We ran HSE06 on a neutral Sn vacancy defect in IrSn4 (C2/m, #12) (30 atoms/cell) and found that its mean density of states in a window of roughly ±0.4 eV centred on EF is 0.336 states/eV per atom.

We ran r²SCAN on C3Ru2Ta2 (P-1, #2) and found that its mean density of states in a window of roughly ±0.4 eV centred on EF is 0.367 states/eV per atom.

When HfOZr2 (Pnna, #52) is calculated with r²SCAN+D3(BJ), the mean density of states in a window of roughly ±0.4 eV centred on EF is 0.490 states/eV per atom.

When a Rh atom occupying a Sr lattice site in cubic perovskite strontium ferrate(IV) (1 out of 7) is calculated with GGA-PBEsol, the mean density of states in a window of roughly ±0.4 eV centred on EF is 0.305 states/eV per atom, the spin polarization near the Fermi level is -34.72 %, the net spin magnetization integrated over the cell is 23 μ_B and the max. atomic spin moment ms is 2.683 μ_B.

When AlAuC2V4 (P-6m2, #187) is calculated with MGGAC, the mean density of states in a window of roughly ±0.4 eV centred on EF is 0.557 states/eV per atom.

When an Al atom occupying a Ni lattice site (site 3 of 4) in CoFe2Ni4 (R3m, #160) (x_Al = 6.25%) is calculated with GGA-PBEsol, the mean density of states in a window of roughly ±0.4 eV centred on EF is 1.191 states/eV per atom, the spin polarization near the Fermi level is -38.93 %, the net spin magnetization integrated over the cell is 33.83 μ_B and the max. atomic spin moment ms is 2.420 μ_B.

We ran r²SCAN+SOC on a neutral Sn vacancy defect in Ga3PtSn2Y3 (P31m, #157) (27 atoms/cell) and found that its mean density of states in a window of roughly ±0.4 eV centred on EF is 0.425 states/eV per atom.

We ran HSE06 on In substituting for Ir (4-fold site) in La2Ir3AgSb4 (P-4m2) (1 in 12) and found that its mean density of states in a window of roughly ±0.4 eV centred on EF is 0.311 states/eV per atom.

When a Ni atom occupying a Mn lattice site in GdMn3O12V4 (Im-3, #204) (1 out of 6) is calculated with HSE06 (remark: doubtful: the cell isn't fully relaxed), the mean density of states in a window of roughly ±0.4 eV centred on EF is 0.153 states/eV per atom, the spin polarization near the Fermi level is 99.97 %, the net spin magnetization integrated over the cell is 49 μ_B and the max. atomic spin moment ms is 7.015 μ_B.

When Au3Ag (Pmm2) is calculated with GGA-PBEsol, the mean density of states in a window of roughly ±0.4 eV centred on EF is 0.277 states/eV per atom.

We ran HSE06 on CoMg (Fd-3m, #227) and found that its mean density of states in a window of roughly ±0.4 eV centred on EF is 0.434 states/eV per atom, its spin polarization near the Fermi level is -38.52 % and its max. atomic spin moment ms is 2.289 μ_B.

We ran HSE12s on a S atom occupying a N lattice site (next to 6 Mo) in Mo3N4Ti (P63/mmc, #194) (1 out of 16) and found that its mean density of states in a window of roughly ±0.4 eV centred on EF is 0.440 states/eV per atom.